Crystal  Case  Theory  Remark  Result
H-transfer step from adsorbed CH2CCHC to the Co(0001) surface, CH2CCHC* → CHCCHC* + H*  -  harmonic transition-state theory on r2SCAN+rVV10//rev-vdW-DF2  the same calculation in rev-vdW-DF2 missed its lab check on barriers  log10 of the forward rate constant in s⁻¹ at 200 °C 11.1; log10 of the forward rate constant in s⁻¹ at 300 °C 11.4; log10 of the forward rate constant in s⁻¹ at 400 °C 11.7; log₁₀(k_−1/s⁻¹), reverse step, per site with θ = 1 for each reacting adsorbate, T = 300 °C 5.1
rupture of the Si–N linkage of Si(NH2)3–NHSi(NH2)3 (a molecular model of silicon nitride) by HF and H3O⁺ acting together in water  3 further explicit waters, etchant at 1 mol/L, its parts already together, associative path  PBE0-D3(BJ)/SMD//B3LYP-D4  this method missed its lab check; the change with temperature is unreliable; probably overstates the barrier, as another protonated group would leave first; ωB97M-V's Si-N barriers are far below those from measured etch rates  base-10 logarithm of the per-bond Eyring rate in s⁻¹ at 80 °C and a pre-associated etchant concentration of 1 mol L⁻¹ 4.6
InGaZnO4 (amorphous, low density, 5.24 g/cm³)  O atom (bonded to 1 In, 1 Ga and 1 Zn at 1.81 to 2.09 Å), defect-free, quenched sample 5  r2SCAN with semicore states  such values missed their lab check; a learned potential made the glass  nuclear quadrupole coupling constant C_Q of ¹⁷O 4.21 MHz
bare Mo(110)  reaction PhNMe2 → C8H10N* + H* (by C-H scission; PhNMe2 = N,N-dimethylaniline), 1.12 nm² cell  rev-vdW-DF2//r2SCAN+rVV10  not checked against measurements  ΔE_r for forming the adsorbed products from the non-interacting reactants -3.83 eV